UOs3B2 in P6/mmm | r²SCAN | uranium 6d occupation number per atom 2.9 | centroid of the occupied U 6d PDOS (E_F = 0) -3.00 eV | uranium 5f occupation number per atom 2.8 | centroid of the occupied U 5f PDOS (E_F = 0) -1.20 eV | osmium 5d occupation number per atom 6.8 | centroid of the occupied Os 5d PDOS (E_F = 0) -3.29 eV
Y6RuTe2 in P-62m | r2SCAN+rVV10 | atomic volume 26.6 Å³/atom
Y2Cu4Zn5 in Immm | r²SCAN | unscreened Drude plasma energy 4.30 eV | smallest eigenvalue of the unscreened plasma frequency tensor 3.74 eV | lowest plasmon energy ħω_pl 12.68 eV | negative of the ratio of the real to the imaginary part of the permittivity at 633 nm 0.85 | solar absorptance at zero transmittance 32 % | light transmittance τ_v of a 10 nm layer 34 %
CaMgRh in Pnma | r²SCAN | atomic volume 21.0 Å³/atom